Computed values

- Ca2MgTl4Al2 (space group C2/m): DFT-r2SCAN volume per atom 25.4 Å³/atom